Computed values

formula  space group  functional  formation energy referenced to the Fm-3m phases of SrTe and SrS [meV/atom]
ordered SrTe0.5S0.5  P4/mmm, no. 123  rev-vdW-DF2  105.9